LAK + Landauer transport run on Σ25 (430)[001] symmetric tilt grain boundary in fcc Au (remark: the same calculation in r2SCAN missed its lab check; may depend on the cell's size) finished: resistance-area product = 0.117 fΩ m², electron reflection coefficient R (mean) = 9.50 %, Landauer G/A = 0.8151 ×10¹⁵ S/m²
r2SCAN+rVV10 run on a free-standing (110) film of 6 cation layers cut from monoclinic (P21/c) ZrO2, bare (remark: not checked against measurements; the k-mesh can miss a band edge) finished: χ (bulk CBM, two-surface average) = 1.92 eV
rev-vdW-DF2//r2SCAN+rVV10 run on OH-terminated amorphous Al2O3 (7.2 OH nm⁻²), MoCl5 adsorbed on a full inhibitor layer of CF3C2H4SH (bound by CF3C2H4SH + OH* → C3H4SF3* + H2O; 2.7 per nm²), less one molecule per cell,, supercell area of 1.11 nm² (remark: not checked against measurements; one patch of a glass that a learned potential made; the slab has a lower form) finished: E_ads of the molecule (negative = bound) = -1.76 eV
r²SCAN run on GaInZnO4 (R3m, rhombohedral), silicon in an interstitial position (Si_{i}) (remark: the spin is unsure; a lower state may be missing; the guest may have taken a host atom's site; this charge state isn't settled) finished: local magnetic moment on the Si atom in charge state +3, within its PAW sphere = 0.00 Bohr magnetons